First-principles data

half-Heusler DyPtSb(100) surface, outermost layer half a plane of Pt, subsurface DySb, from the bulk band edges by r²SCAN (remark: 4f levels left out) => electron affinity 3.50 eV
Ag<sub>2</sub>Ga<sub>2</sub>Te<sub>3</sub>Se(11-1) surface in C2, no. 5, outermost layer GaTe, subsurface AgTe, from the bulk band edges by r2SCAN+rVV10 => ionization potential 5.25 eV
luzonite-type In<sub>3</sub>GaAs<sub>4</sub> in P-43m, no. 215, As-on-Ga antisite (As<sub>Ga</sub>), in the growth that favours it most by r2SCAN+rVV10 with HSE06 band edges => formation energy with Fermi level at valence band top (charge +2) 0.65 eV, formation energy with Fermi level at valence band top (charge +1) 0.85 eV, formation energy with Fermi level at valence band top (charge 0) 1.41 eV, formation energy with Fermi level at valence band top (charge -1) 2.93 eV
Sc<sub>2</sub>VIr<sub>5</sub>B<sub>2</sub> in P4/mbm, no. 127, neutral vanadium monovacancy (v<sub>V</sub>), V-rich by r²SCAN => formation energy 1.43 eV
Nb<sub>2</sub>Pd<sub>3</sub>S<sub>8</sub>(110) surface in Pbam, no. 55, outermost layer Pd, subsurface S, S and Nb by r²SCAN => empty surface states below conduction bottom 0.24 eV, tensile surface stress averaged over directions 0.0 N/m
ScFe6Ge4 in R-3m, (01-12) surface, ending in Ge over 2 Fe by r²SCAN => outer atoms move out from slab middle (Ge) 0.00 Å
Y<sub>7</sub>Rh<sub>3</sub>(0001) surface in P6<sub>3</sub>mc, no. 186, outermost layer half a plane of Y, subsurface 3 Y and, on the other side, outermost layer half a plane of Y, subsurface 3 Rh by r²SCAN => mean surface energy 1.11 J/m², mean tensile surface stress averaged over directions 0.0 N/m
BiInTe(001) surface in Pnma, no. 62, outermost layer Te, subsurface Bi, In and Te by r2SCAN+rVV10 => surface energy 0.40 J/m²
La<sub>6</sub>MnGe<sub>2</sub>S<sub>14</sub> in P3, no. 143, neutral Mn monovacancy (V<sub>Mn</sub>), Mn-rich by r²SCAN => unrelaxed formation energy 4.29 eV, change of net moment 3 μB
tetragonal Ba<sub>2</sub>YCu<sub>3</sub>O<sub>6</sub>(101) surface, outermost layer CuO, subsurface Ba, from the bulk band edges by HSE06 => ionization potential 4.56 eV
ZnGa<sub>2</sub>GeN<sub>4</sub> in I-42m, no. 121, Zn monovacancy (V<sub>Zn</sub>) by r2SCAN with HSE06 band edges => transition level above valence band (-1/-2) 1.55 eV, transition level below conduction band (-1/-2) 1.44 eV
KSm(SO<sub>4</sub>)<sub>2</sub>·H<sub>2</sub>O(110) surface in P2<sub>1</sub>/c, no. 14, outermost layer O, subsurface KO and KH, from the bulk band edges by HSE06 (remark: 4f levels left out) => electron affinity 0.74 eV
wolframite-type GaTaO4 in P2/c, V on Ta's site by HSE06 (remark: further charges may be stable) => emission width at 300 K (hole capture at charge -1) 0.71 eV
Sr<sub>3</sub>Sn<sub>2</sub>O<sub>7</sub>(100) surface in I4/mmm, no. 139, outermost layer Sr<sub>3</sub>Sn<sub>2</sub>O<sub>7</sub>, subsurface Sr<sub>3</sub>Sn<sub>2</sub>O<sub>7</sub>, from the bulk band edges by r²SCAN => electron affinity 2.00 eV
WS<sub>2</sub> in P-6m2, no. 187, P-on-S substitution (P<sub>S</sub>), site 2h at 1/3 2/3 0.08, in the growth that favours it most by r2SCAN+rVV10 with HSE06 band edges => formation energy with Fermi level at valence band top (charge 0) 1.24 eV, formation energy with Fermi level at valence band top (charge -1) 1.36 eV
Cu2HgSiSe1.5S2.5 in Pmn21, random alloy by r²SCAN => volume 20.4 Å³ per atom
Rh5Ge3 in Pbam, (010) surface, ending in Rh over Ge by r²SCAN => work function 4.45 eV
brownmillerite Sr<sub>2</sub>In<sub>2</sub>O<sub>5</sub> in Ima2, no. 46, Li-on-Sr substitution (Li<sub>Sr</sub>) by r2SCAN with HSE06 band edges (remark: further charges may be stable) => unpaired electrons (charge 0) 1, unpaired electrons (charge -1) 0.00
SrNb<sub>4</sub>O<sub>11</sub> in P6<sub>3</sub>22, no. 182, neutral O monovacancy (V<sub>O</sub>), site 4f at 1/3 2/3 0.03, O-rich by r²SCAN => formation energy 4.42 eV
Sc<sub>5</sub>Sn<sub>3</sub>Si(0001) surface in P6<sub>3</sub>/mcm, no. 193, outermost layer Sc<sub>3</sub>Sn<sub>3</sub>, subsurface Sc<sub>2</sub>Si by r²SCAN => work function 4.16 eV
LiNbO3-type ZnTiO<sub>3</sub>, N-on-O substitution (N<sub>O</sub>) by r2SCAN with HSE06 band edges => zero phonon line (electron capture at charge 0) 2.90 eV, relaxation energy (electron capture at charge 0) 1.00 eV, mean phonon energy (electron capture at charge 0) 61 meV, lower bound on the Huang Rhys factor (electron capture at charge 0) 16.6, classical barrier to nonradiative capture (electron capture at charge 0) 0.89 eV, emission peak if radiative (electron capture at charge 0) 1.89 eV
Gd<sub>2</sub>Au<sub>2</sub>Sn(201) surface in P4/mbm, no. 127, outermost layer Au, subsurface Gd by r²SCAN => tensile surface stress averaged over directions 0.7 N/m
C<sub>3</sub>H<sub>12</sub>Li<sub>2</sub>N<sub>6</sub>O<sub>7</sub>S(100) surface in C2/c, no. 15, outermost layer H, subsurface HON, from the bulk band edges by HSE06 => electron affinity -0.21 eV
Ca<sub>2</sub>NiWO<sub>6</sub>(001) surface in P2<sub>1</sub>/c, no. 14, outermost layer Ca<sub>2</sub>O<sub>2</sub>, subsurface 2 O and, on the other side, outermost layer 2 O, subsurface NiW by r2SCAN+U => mean surface energy 1.38 J/m², filled surface states above valence top 0.54 eV, mean tensile surface stress averaged over directions 1.1 N/m
Sr<sub>2</sub>AlGeP(10-1) surface in P2<sub>1</sub>/m, no. 11, outermost layer Ge, subsurface Sr, from the bulk band edges by r2SCAN+rVV10 => electron affinity 2.73 eV
Na<sub>2</sub>Ba<sub>2</sub>UO<sub>2</sub>S<sub>4</sub> in P-1, no. 2, O monovacancy (V<sub>O</sub>) by DD-RSH-CAM (remark: further charges may be stable) => transition level above valence band (+2/0) 0.60 eV, transition level below conduction band (+2/0) 3.06 eV
SbPS<sub>4</sub> in P-1, no. 2, As-on-S substitution (As<sub>S</sub>), site 2i at 0.2 0.87 0.75 by r2SCAN+rVV10 with HSE06 band edges => transition level above valence band (+1/0) 1.02 eV, transition level below conduction band (+1/0) 1.72 eV, transition level above valence band (0/-1) 1.04 eV, transition level below conduction band (0/-1) 1.71 eV
CuBO<sub>2</sub> in I-42d, no. 122, H interstitial (H<sub>i</sub>), in the growth that favours it most by r2SCAN with HSE06 band edges => formation energy with Fermi level at valence band top (charge +1) 0.98 eV, formation energy with Fermi level at valence band top (charge 0) 2.44 eV, formation energy with Fermi level at valence band top (charge -1) 4.63 eV
GaN, Si-on-N substitution (Si<sub>N</sub>) by HSE06 => transition level above valence band (+3/+1) 0.87 eV, transition level below conduction band (+3/+1) 2.33 eV, transition level above valence band (+1/0) 1.26 eV, transition level below conduction band (+1/0) 1.94 eV, transition level above valence band (0/-1) 1.80 eV, transition level below conduction band (0/-1) 1.39 eV [experiment: GaN (P63mc): defect level below the conduction band = 0.4 eV (for Si, deep Si-associated trap, not the shallow donor), defect level below the conduction band = 30.2 meV, or 0.0302 eV (single crystal, for Si, donor, two-electron PL spectra), defect level above the valence band = 224 meV, or 0.224 eV (for Si, acceptor on N site, low concentration); GaN (wurtzite, P63mc): defect level above the valence band = 0.19 eV (for Si, deep acceptor, N site)]
LiAlTe<sub>2</sub> in I-42d, no. 122, native Li interstitial (Li<sub>i</sub>), in the growth that favours it most by r2SCAN+rVV10 with HSE06 band edges (remark: further charges may be stable) => formation energy with Fermi level in mid gap 0.72 eV
MgGa<sub>2</sub>O<sub>4</sub> in P4<sub>1</sub>22, no. 91, Mg monovacancy (V<sub>Mg</sub>) by r2SCAN with HSE06 band edges => unpaired electrons (charge -1) 1, unpaired electrons (charge -2) 0.00
AgMg<sub>2</sub>AlS<sub>4</sub>(110) surface in I-42m, no. 121, outermost layer S, subsurface 2 Mg, from the bulk band edges by HSE06 => ionization potential 6.73 eV